Simulation summary

Mn2PtGe [#123], under uniaxial strain of -2.4% in the [100] direction
functional: DFT-PBEsol
remark: without LO-TO splitting
ω_max(Γ): 276 1/cm

potassium lanthanum sulfide (KLaS2) [#166], under uniaxial strain of -1.5% in the [1-100] direction
functional: DFT-r2SCAN
remark: without LO-TO splitting
ω_max(Γ): 246 1/cm

NiMoF6 [R-3]
functional: MACE-MPA-0 (machine-learned potential)
remark: without LO-TO splitting
ω_max(Γ): 584 1/cm

BaCaCdAg [#38]
functional: DFT-PBEsol
remark: without LO-TO splitting
ω_max(Γ): 145 1/cm

LiLuNiSn [#216], +2% equibiaxial strain in (001)
functional: DFT-r2SCAN
remark: without LO-TO splitting
ω_max(Γ): 372 1/cm

InGa2AlAs4 [#25], +1.6% equibiaxial strain in (001)
functional: DFT-PBEsol
remark: without LO-TO splitting
ω_max(Γ): 354 1/cm

MgYSn2 [#123], applied [001]–[110] shear of +2.25%
functional: DFT-r2SCAN
remark: without LO-TO splitting
ω_max(Γ): 209 1/cm

ordered Sc0.5In0.5N [#160]
functional: DFT (LDA)
remark: without LO-TO splitting
ω_max(Γ): 601 1/cm